Computed values

At the r2SCAN level, PtCa6O8 (Fm-3m) shows a per-axis rms displacement of Ca atoms from equilibrium at 298 K of 0.073 angstrom, a per-axis rms displacement of Pt atoms from equilibrium at 298 K of 0.056 angstrom and a per-axis rms displacement of O atoms from equilibrium at 298 K of 0.075 angstrom.

At the r2SCAN level, K2SnO3 (Pnma) shows a per-axis rms displacement of K atoms from equilibrium at 298 K of 0.132 angstrom, a per-axis rms displacement of Sn atoms from equilibrium at 298 K of 0.085 angstrom and a per-axis rms displacement of O atoms from equilibrium at 298 K of 0.126 angstrom.